Simulation summary

According to DFT (PBEsol), β-GaN (temperature: 300) has a lattice thermal conductivity along the most conductive direction at 300 K from the Boltzmann transport equation with PBEsol of 215.61 W/mK, a directionally averaged isotopically pure lattice thermal conductivity κ_lat at 300 K from the Boltzmann transport equation with the PBEsol functional of 303.70 W/mK, a τ_4ph⁻¹/τ_tot⁻¹ of heat-carrying modes (300 K, BTE, PBEsol) of 7.0 %, a Λ_50 (PBEsol phonon BTE, 300 K) of 283.2 nm, a PBEsol lattice thermal conductivity κ_a at T = 300 K from the Peierls–Boltzmann equation of 215.61 W/mK and a κ_L along b at 300 K (BTE, PBEsol) of 215.61 W/mK. Experimentally, GaN (P63mc) has a thermal conductivity of 2 W/(cm K) (single crystal, 1e+18 carriers per cm³, in the basal plane, 298 K, n-type, laser flash).
According to DFT (PBEsol), alpha-AlF3 (temperature: 300, grain: 20) has a lattice thermal conductivity along the most conductive direction at 300 K from the Boltzmann transport equation with PBEsol of 19.53 W/mK, a directionally averaged isotopically pure lattice thermal conductivity κ_lat at 300 K from the Boltzmann transport equation with the PBEsol functional of 16.60 W/mK, a τ_4ph⁻¹/τ_tot⁻¹ of heat-carrying modes (300 K, BTE, PBEsol) of 8.9 %, a Λ_50 (PBEsol phonon BTE, 300 K) of 9.3 nm, a PBEsol lattice thermal conductivity κ_a at T = 300 K from the Peierls–Boltzmann equation of 15.14 W/mK and a κ_L along b at 300 K (BTE, PBEsol) of 15.14 W/mK. Experimentally, AlF3 (phase not stated) has a thermal conductivity of 0.31 W/(m K) (cross-plane, 0.194-0.544 um film on sapphire).